* 4H-silicon carbide, Cr_Si, 4H polytype, charge 0, spin 1, on the quasi-cubic site of Si, about C3v symmetry, nucleus: C with 3 Si at 1.88 Å and 1 Cr at 1.97 Å, 1.97 Å from the atom with the most spin: r²SCAN on HSE06 geometries (remark: in a test radical the isotropic part was over 25% off the all-electron value) isotropic ¹³C hyperfine coupling constant -18.1 MHz, b(¹³C) (where A∥ = a + 2b) -0.58 MHz